Simulation summary

## zinc blende Al0.75Sc0.25N with Zr on 6.25% of the cation sites and compensating vacancies on 2.08% of the cation sites, stress-free, one quasi-random Al32Sc12Zr3N48 cell
DFT (LDA) results
remark: not checked against measurements
cell parameter a: 4.501 Å

## layered hexagonal (held flat) AlN with Mg on 4.17% of the cation sites and Zr on 4.17% of the cation sites, stress-free, one quasi-random Al44Mg2Zr2N48 cell
DFT (LDA) results
remark: not checked against measurements
cell parameter a: 3.307 Å
c-axis length: 4.141 Å

## B3-type Al0.67Sc0.33N:Hf with cation-site occupancies of 18.8% Hf and 6.25% compensating vacancies, no applied stress, one SQS realization with cell contents Al20Sc16Hf9N48
DFT (LDA) results
remark: not checked against measurements
cell parameter a: 4.612 Å

## wurtzite Al0.75Sc0.25N with Hf on 6.25% of the cation sites and compensating vacancies on 2.08% of the cation sites, (0001) film at -1% biaxial strain, one quasi-random Al32Sc12Hf3N48 cell
DFT-r2SCAN results
remark: not checked against measurements
cell parameter a: 3.244 Å
c-axis length: 4.997 Å

## w-Al0.75Sc0.25N:Y with Y at 8.33% of cation sites, (0001) film, +2% epitaxial strain, one Al32Sc12Y4N48 SQS supercell
r2SCAN+rVV10 results
remark: not checked against measurements
cell parameter a: 3.349 Å
c-axis length: 4.911 Å

## w-GaN:Y with Y at 16.7% of cation sites, no applied stress, one SQS realization with cell contents Ga40Y8N48
DFT (LDA) results
remark: not checked against measurements
cell parameter a: 3.257 Å
c-axis length: 5.204 Å

## polar orthorhombic (Pca21) HfO2 with Y on 6.25% of the cation sites and F on 3.12% of the anion sites, stress-free, one quasi-random Hf30Y2O62F2 cell
DFT (LDA) results
remark: not checked against measurements
cell parameter a: 5.198 Å
unit-cell edge b: 4.995 Å
c-axis length: 5.023 Å

## LuCd2 in P6/mmm
DFT-PBEsol results
remark: the lattice has imaginary phonons at 295 K in one or more functionals
unit-cell edge length a: 4.8436 Å
unit cell dimension c: 3.2925 Å

## HfO2 (polar orthorhombic Pca2₁) doped with Y on 6.25% of the cation sublattice and charge-balanced by vacancies on 1.56% of O sites, (111) film, +1% epitaxial strain, one Hf30Y2O63 SQS supercell
DFT (LDA) results
remark: not checked against measurements
cell parameter a: 5.211 Å
unit-cell edge b: 5.014 Å
c-axis length: 5.047 Å

## rutile cell of 8 TiO2 formula units with substitution of 1 P for Ti and 1 N for O, lowest-energy arrangement identified, zero stress, space group P1, ideal rutile cell setting with a ≤ b
DFT (LDA) results
remark: not checked against measurements
lattice parameter along the a axis: 4.542 Å
cell parameter along the b axis: 4.622 Å
cell length c: 2.902 Å
V/Z: 30.44 Å^3
largest absolute difference between a cell angle and 90°: 1.7 °

## layered hexagonal phase of Zn0.67Mg0.33O with a strontium cation fraction of 8.33%, constrained to stay flat, no applied stress, one SQS realization with cell contents Zn28Mg16Sr4O48
DFT-r2SCAN results
remark: not checked against measurements
cell parameter a: 3.511 Å
c-axis length: 4.442 Å

## cation-codoped polar orthorhombic ZrO2 containing Al (6.25% of cation sites) and Ta (6.25% of cation sites), (001) film, -2% epitaxial strain, one Zr28Al2Ta2O64 SQS supercell
DFT-PBEsol results
remark: not checked against measurements
cell parameter a: 5.152 Å
unit-cell edge b: 4.912 Å
c-axis length: 5.112 Å